Q: What does r2SCAN give for Ga₃N₄Y (R3m, no. 160)?
A: The lowest optical phonon at the zone centre (negative if imaginary) is 42.27 cm⁻¹, the mean electronic relative permittivity is 6.298 and the long-wavelength refractive index (mean over directions) is 2.510.